Simulation summary

Gd3Ta2N6 (#139) was studied in HSE06, where its calculated electronic band gap equals 0.0 eV.
Within r2SCAN, Ba2SrTaO6 (C2/m) is found to have a logarithmic volume derivative of the magnetic moment of 0.26 and a B of 102 GPa.